{"formula": "Np1 O5 Se1", "case": "two-dimensional crystal", "xc": "SOGGA", "maximum site-projected spin moment [μ_B]": 1.099}
{"formula": "Rb2LiCrI6", "sg": "P-3m1", "case": "-0.75% biaxial strain in the (0001) plane", "xc": "MS0", "maximum site-projected spin moment [μ_B]": 3.005}
{"formula": "S2 Se4 V2 W1", "sg": "P3m1, trigonal", "case": "sheared by +4.5% between the [112̄0] and [11̄00] axes", "xc": "r2SCAN+rVV10", "maximum site-projected spin moment [μ_B]": 1.088}
{"formula": "UZr2O6", "sg": "C2/m", "xc": "PBEsol+SOC", "maximum site-projected spin moment [μ_B]": 1.618, "largest single-atom μ_orb (magnitude) [μ_B]": 2.984}